Crystal; Space group; Functional; net magnetization [μ_B/atom]
NaBaGaH6; F-43m; r²SCAN; 0.00
CsMnN; P4/nmm; r²SCAN; 0.00
Lu2MgS4 thiospinel; -; GGA-PBE; 0.00
AgCoS2; R-3m; GGA-PBEsol; 0.00
Zr3MnN; Pm-3m; r²SCAN; 0.68
La6PdI10; I4/mmm; r²SCAN+rVV10; 0.01
NaCu2NbS4; Ama2; GGA-PBE; 0.00
Cs3AuSe2; R-3c; GGA-PBEsol; 0.00
KNa2P; Fm-3m; r²SCAN; 0.00
Zr2As; P4/nmm; r²SCAN; 0.00
Be3Mn2O5; Cmc21; r²SCAN+U+rVV10; 0.00
LiBiO2; C2/c; r²SCAN+rVV10; 0.00
Fe2Se3S; P21; r²SCAN; 0.00
Cu7Rh2O8; C2/m; r²SCAN; 0.00
Ta3W2B4C3; P-6m2; r²SCAN; 0.00
EuYbBe2Si2; P-3m1; r²SCAN; 1.18
NaLiGa2Te4; Amm2; HSEsol; 0.00
Li5Co3Mn2O10; C2; r²SCAN; 0.00
Mo2SeS3; P21/m; r²SCAN+rVV10; 0.00
K2PdAs2; Cmcm; r²SCAN; 0.00
Cs2CoFeS4; Imm2; r²SCAN+rVV10; 0.12
TlY2AsSe2; R-3m; r²SCAN+rVV10; 0.00
BaZnRuO5; P-1; r²SCAN; 0.25
CdAl2SeS3; R-3m; GGA-PBE; 0.00
LaNiIn; P-62m; r²SCAN; 0.00
chalcopyrite-type NaPN2; -; r²SCAN; 0.00
bismuth; I41/amd; r²SCAN+rVV10; 0.00
Rb3Co4F12; P4/mmm; r²SCAN; 0.00
SrAg2Ge2; I4/mmm; r²SCAN; 0.00
I; I4/mmm; r²SCAN+D3; 0.00
Au3Tl2Te2; C2/m; r²SCAN+rVV10; 0.00
Mn3ThN4; I-42m; r²SCAN; 0.39